Simulation summary

InScN₂ (I4₁/amd, no. 141), at 7.5 GPa | GGA-PBEsol (remark: without LO-TO splitting) | highest zone-center phonon frequency 532 cm-1
TiNbZn2 (P4/mmm), -1% uniaxial strain along [100] | HSE (remark: without LO-TO splitting) | highest zone-center phonon frequency 292 cm-1
Al₃V₂ (C2/m, no. 12), +2% uniaxial strain along [001] | r²SCAN (remark: without LO-TO splitting) | highest zone-center phonon frequency 371 cm-1
ZrSrP₂O₈ (P3̄m1, no. 164) | r²SCAN (remark: without LO-TO splitting) | highest zone-center phonon frequency 1214 cm-1
NiFeF₆ (R3̄, no. 148) | r²SCAN (remark: doubtful: the run may have ended in a false, metastable or unconverged electronic or spin state; without LO-TO splitting) | highest zone-center phonon frequency 518 cm-1
AlAuS₂ (I4/mcm, no. 140), on the lattice of InAlS2 | HSE (remark: without LO-TO splitting) | highest zone-center phonon frequency 483 cm-1
Sn₂CdZnP₂As₂ (C2, no. 5), +3% uniaxial strain along [001] | GGA-PBEsol (remark: without LO-TO splitting) | highest zone-center phonon frequency 318 cm-1
V₂GaYO₈ (I4̄, no. 82), on the lattice of YScV2O8 | r²SCAN (remark: without LO-TO splitting) | highest zone-center phonon frequency 815 cm-1
Li2MgZnN2 (R3m) | r²SCAN (remark: without LO-TO splitting) | highest zone-center phonon frequency 567 cm-1
Zn₂Cd₃Se₃STe (Cm, no. 8) | Stillinger-Weber (force field) (remark: without LO-TO splitting) | highest zone-center phonon frequency 404 cm-1
In₄AsP₃ (Cm, no. 8) | SevenNet-0 (machine-learned potential) (remark: without LO-TO splitting) | highest zone-center phonon frequency 301 cm-1
MgLu3C (Pm-3m) | GGA-PBEsol (remark: without LO-TO splitting) | highest zone-center phonon frequency 296 cm-1
AgAu₃ (Pmm2, no. 25), at 3 GPa | PET-OMat-S (machine-learned potential) (remark: without LO-TO splitting) | highest zone-center phonon frequency 153 cm-1
SnGe₅Se₅Te (P3m1, no. 156), at 1.5 GPa | r²SCAN (remark: without LO-TO splitting) | highest zone-center phonon frequency 206 cm-1
Ga₄InN₅ (R3m, no. 160) | GFN1-xTB (tight binding) (remark: without LO-TO splitting) | highest zone-center phonon frequency 513 cm-1
ThNa₂As₂ (P3̄m1, no. 164), +1.2% biaxial strain in the (11-20) plane | r²SCAN (remark: without LO-TO splitting) | highest zone-center phonon frequency 194 cm-1
Ti₂Ag₄S₂Te₃Se (P1, no. 1) | PET-OMat-S (machine-learned potential) (remark: without LO-TO splitting) | highest zone-center phonon frequency 361 cm-1
IrMo (P4/mmm, no. 123), on the lattice of VIr | HSEsol (remark: without LO-TO splitting) | highest zone-center phonon frequency 233 cm-1
W₃NbCN₃ (P6̄m2, no. 187) | GGA-PBEsol (remark: without LO-TO splitting) | highest zone-center phonon frequency 665 cm-1
Ge₂Y₂S₅ (P3̄m1, no. 164) | LDA (remark: without LO-TO splitting) | highest zone-center phonon frequency 315 cm-1
AsP (P3̄m1, no. 164), at 6 GPa | r²SCAN+D3(BJ) (remark: without LO-TO splitting) | highest zone-center phonon frequency 439 cm-1
Ti2Rh (I4/mmm), -3.6% biaxial strain in the (001) plane | r²SCAN (remark: without LO-TO splitting) | highest zone-center phonon frequency 354 cm-1
TaBa₂ScO₆ (Amm2, no. 38) | GGA-PBEsol (remark: without LO-TO splitting) | highest zone-center phonon frequency 751 cm-1
LaCuGe3 (I4mm) | HSE (remark: without LO-TO splitting) | highest zone-center phonon frequency 221 cm-1
HfCdF₆ (Fm3̄m, no. 225), at 16 GPa | GGA-PBEsol (remark: without LO-TO splitting) | highest zone-center phonon frequency 798 cm-1
SnThRbCsS₄ (P2/m, no. 10) | GGA-PBEsol (remark: without LO-TO splitting) | highest zone-center phonon frequency 289 cm-1
CoHf₂ (I4/mcm, no. 140) | r²SCAN (remark: without LO-TO splitting) | highest zone-center phonon frequency 231 cm-1
Ga₄B₂As₃Sb₃ (P3m1, no. 156) | r²SCAN (remark: doubtful: differences from other cells or methods may come from unequal k-meshes, smearings or other settings; without LO-TO splitting) | highest zone-center phonon frequency 607 cm-1
AlGa₃N₃As (Cm, no. 8) | GGA-PBEsol (remark: without LO-TO splitting) | highest zone-center phonon frequency 620 cm-1
Cr₂SrC₂ (I4/mmm, no. 139), -0.5% biaxial strain in the (001) plane | r²SCAN (remark: without LO-TO splitting) | highest zone-center phonon frequency 574 cm-1
LiHSe (Cc, no. 9), +0.8% uniaxial strain along [001] | GGA-PBEsol (remark: without LO-TO splitting) | highest zone-center phonon frequency 2224 cm-1
HgBaSe₂ (Amm2, no. 38) | PET-MAD-S 1.6 (machine-learned potential) (remark: without LO-TO splitting) | highest zone-center phonon frequency 232 cm-1